Computed values

monoclinic Ga4Zn7Ca3 (C2/m) | r2SCAN meta-GGA | states at the Fermi level per eV per atom of its element (Ca 3d): 0.40 | states at the Fermi level per eV per atom of its element (Zn 3d): 0.010 | states at the Fermi level per eV per atom of its element (Ga 4s): 0.033 | states at the Fermi level per eV per atom of its element (Ga 4p): 0.46
monoclinic Cr3Ta2B4 (P21/c) | r2SCAN meta-GGA | states at the Fermi level per eV per atom of its element (Ta 5d): 0.34 | states at the Fermi level per eV per atom of its element (Cr 3d): 1.10 | states at the Fermi level per eV per atom of its element (B 2p): 0.072
monoclinic MnCuCsSe3 (P21/m) | r²SCAN+rVV10 | states at the Fermi level per eV per atom of its element (Cu 3d): 0.30 | states at the Fermi level per eV per atom of its element (Mn 3d): 0.61 | states at the Fermi level per eV per atom of its element (Se 4p): 0.63
Ce2Ni3CuSi4 (P-4m2) | r2SCAN meta-GGA | states at the Fermi level per eV per atom of its element (Ce 5d): 0.29 | states at the Fermi level per eV per atom of its element (Ce 4f): 1.58 | states at the Fermi level per eV per atom of its element (Ni 3d): 0.32 | states at the Fermi level per eV per atom of its element (Cu 3d): 0.12 | states at the Fermi level per eV per atom of its element (Si 3p): 0.21
cubic InAuAg2 (F-43m) | r2SCAN meta-GGA | states at the Fermi level per eV per atom of its element (Ag 4d): 0.047 | states at the Fermi level per eV per atom of its element (Au 5d): 0.078 | states at the Fermi level per eV per atom of its element (In 5s): 0.12 | states at the Fermi level per eV per atom of its element (In 5p): 0.46
trigonal PtPdGe2 (P-3m1) | r2SCAN meta-GGA | states at the Fermi level per eV per atom of its element (Pd 4d): 0.32 | states at the Fermi level per eV per atom of its element (Pt 5d): 0.31 | states at the Fermi level per eV per atom of its element (Ge 4s): 0.090 | states at the Fermi level per eV per atom of its element (Ge 4p): 0.44
Sc4SiSb (P21/m) | r2SCAN meta-GGA | states at the Fermi level per eV per atom of its element (Sc 3d): 0.87 | states at the Fermi level per eV per atom of its element (Si 3p): 0.079 | states at the Fermi level per eV per atom of its element (Sb 5s): 0.009 | states at the Fermi level per eV per atom of its element (Sb 5p): 0.075
Sr5CaMg (P4/mmm) | r2SCAN meta-GGA | states at the Fermi level per eV per atom of its element (Sr 4d): 0.66 | states at the Fermi level per eV per atom of its element (Ca 3d): 0.32
tetragonal Pt9RhV2 (P4/mmm) | r2SCAN meta-GGA | states at the Fermi level per eV per atom of its element (V 3d): 1.47 | states at the Fermi level per eV per atom of its element (Rh 4d): 1.56 | states at the Fermi level per eV per atom of its element (Pt 5d): 0.87
monoclinic Au3RhMg2 (Pm) | r2SCAN meta-GGA | states at the Fermi level per eV per atom of its element (Rh 4d): 1.05 | states at the Fermi level per eV per atom of its element (Au 5d): 0.085
hexagonal Ru12Sc2Si7 (P-6) | r2SCAN meta-GGA | states at the Fermi level per eV per atom of its element (Sc 3d): 0.56 | states at the Fermi level per eV per atom of its element (Ru 4d): 1.29 | states at the Fermi level per eV per atom of its element (Si 3p): 0.21
hexagonal InAuBa (P-6m2) | r2SCAN meta-GGA | states at the Fermi level per eV per atom of its element (Ba 5d): 0.49 | states at the Fermi level per eV per atom of its element (Au 5d): 0.080 | states at the Fermi level per eV per atom of its element (In 5s): 0.049 | states at the Fermi level per eV per atom of its element (In 5p): 1.05
tetragonal GaPd4Ca2Si3 (P-4m2) | r2SCAN meta-GGA | states at the Fermi level per eV per atom of its element (Ca 3d): 0.42 | states at the Fermi level per eV per atom of its element (Pd 4d): 0.26 | states at the Fermi level per eV per atom of its element (Ga 4s): 0.049 | states at the Fermi level per eV per atom of its element (Ga 4p): 0.49 | states at the Fermi level per eV per atom of its element (Si 3p): 0.54
orthorhombic PdCuAsS2 (Cmc21) | r2SCAN meta-GGA | states at the Fermi level per eV per atom of its element (Cu 3d): 0.27 | states at the Fermi level per eV per atom of its element (Pd 4d): 0.27 | states at the Fermi level per eV per atom of its element (As 4s): 0.075 | states at the Fermi level per eV per atom of its element (As 4p): 0.12 | states at the Fermi level per eV per atom of its element (S 3p): 0.31
YMgSi2 (Pnma) | r2SCAN meta-GGA | states at the Fermi level per eV per atom of its element (Y 4d): 0.38 | states at the Fermi level per eV per atom of its element (Si 3p): 0.19
NbPd14Zn (P4/mmm) | r2SCAN meta-GGA | states at the Fermi level per eV per atom of its element (Nb 4d): 0.72 | states at the Fermi level per eV per atom of its element (Pd 4d): 0.80 | states at the Fermi level per eV per atom of its element (Zn 3d): 0.011
HgSnPo (P4/nmm) | r²SCAN+rVV10 | states at the Fermi level per eV per atom of its element (Hg 5d): 0.003 | states at the Fermi level per eV per atom of its element (Sn 5s): 0.004 | states at the Fermi level per eV per atom of its element (Sn 5p): 0.093 | states at the Fermi level per eV per atom of its element (Po 6p): 0.024
Ru7B3 (P63mc) | r2SCAN meta-GGA | states at the Fermi level per eV per atom of its element (Ru 4d): 1.09 | states at the Fermi level per eV per atom of its element (B 2p): 0.096
orthorhombic NbTaGe (Pnma) | r2SCAN meta-GGA | states at the Fermi level per eV per atom of its element (Ta 5d): 0.33 | states at the Fermi level per eV per atom of its element (Nb 4d): 0.56 | states at the Fermi level per eV per atom of its element (Ge 4s): 0.006 | states at the Fermi level per eV per atom of its element (Ge 4p): 0.066
rhombohedral WTa3Ca3N8 (R-3m) | r2SCAN meta-GGA | states at the Fermi level per eV per atom of its element (Ca 3d): 0.18 | states at the Fermi level per eV per atom of its element (Ta 5d): 0.64 | states at the Fermi level per eV per atom of its element (W 5d): 1.69 | states at the Fermi level per eV per atom of its element (N 2p): 0.17
orthorhombic RuCo2Sc6 (Immm) | r2SCAN meta-GGA | states at the Fermi level per eV per atom of its element (Sc 3d): 0.52 | states at the Fermi level per eV per atom of its element (Co 3d): 0.47 | states at the Fermi level per eV per atom of its element (Ru 4d): 0.14
tetragonal InRuSc2 (P4/mmm) | r2SCAN meta-GGA | states at the Fermi level per eV per atom of its element (Sc 3d): 0.30 | states at the Fermi level per eV per atom of its element (Ru 4d): 0.19 | states at the Fermi level per eV per atom of its element (In 5s): 0.023 | states at the Fermi level per eV per atom of its element (In 5p): 0.30
hexagonal ZnNb4C2S (P-6m2) | r2SCAN meta-GGA | states at the Fermi level per eV per atom of its element (Nb 4d): 0.80 | states at the Fermi level per eV per atom of its element (Zn 3d): 0.023 | states at the Fermi level per eV per atom of its element (C 2p): 0.085 | states at the Fermi level per eV per atom of its element (S 3p): 0.12
tetragonal Zn2PdRh (P4/mmm) | r2SCAN meta-GGA | states at the Fermi level per eV per atom of its element (Rh 4d): 0.36 | states at the Fermi level per eV per atom of its element (Pd 4d): 0.087 | states at the Fermi level per eV per atom of its element (Zn 3d): 0.010